When cubic HfFeIrIn (F-43m) (+1.2% biaxial strain in the (110) plane) is calculated with DFT-PBEsol, the lowest optical phonon at the zone centre (negative if imaginary) is 152.9 cm⁻¹.